{"formula": "monoclinic HfO2", "case": "Y–Ta defect pair (Y_Hf–Ta_Hf), charge 0, atom: Y with 7 O at 2.16 to 2.33 Å, part of the defect", "xc": "PBEsol ΔSCF on r²SCAN geometries", "remark": "such values missed their lab check, which had only other elements", "Y 3d core-level binding energy shift relative to substitutional Y on the Hf site in charge state -1 [eV]": 0.29}
{"formula": "HfZrO4", "sg": "Pc, No. 7", "case": "Y–Ti defect pair (Y_Zr–Ti_Hf), polar orthorhombic phase, Hf and Zr in alternate (001) planes, charge -1, atom: Y with 8 O at 2.18 to 3.04 Å, part of the defect", "xc": "r²SCAN ΔSCF", "remark": "such values missed their lab check, which had only other elements", "Y 3d core-level binding energy shift relative to substitutional Y on the Hf site in charge state -1 [eV]": 0.14, "Y 3d BE shift due to initial-state effects, relative to the Y-on-Hf defect at q = -1 [eV]": 0.16, "core-hole screening contribution to the Y 3d binding-energy shift with respect to substitutional Y_Hf with charge -1 [eV]": -0.02}
{"formula": "hexagonal La2O3", "sg": "P-3m1, No. 164", "case": "H–Y defect pair (H_i–Y_La), charge +1, atom: Y with 6 O at 2.17 to 2.55 Å and 1 H at 2.42 Å, part of the defect", "xc": "r²SCAN ΔSCF", "remark": "such values missed their lab check, which had only other elements", "Y 3d core-level binding energy shift relative to substitutional Y on the La site in charge state 0 [eV]": -0.08, "Y 3d BE shift due to initial-state effects, relative to the Y-on-La defect at q = 0 [eV]": -0.09, "core-hole screening contribution to the Y 3d binding-energy shift with respect to substitutional Y_La with charge 0 [eV]": 0.01}
{"formula": "cubic Y2O3", "sg": "Ia-3", "case": "Al on Y's site next to interstitial O, charge 0, on the Y site with 6 O at 2.25 to 2.33 Å, atom: Y with 7 O at 2.23 to 2.46 Å, 2.5 Å from the defect", "xc": "HSE06 ΔSCF on r²SCAN geometries", "remark": "such values missed their lab check, which had only other elements", "Y 3d BE shift referenced to the same crystallographic site in the pristine host [eV]": -0.06, "Y 3d core-level shift with respect to the site-averaged pristine bulk value [eV]": -0.08}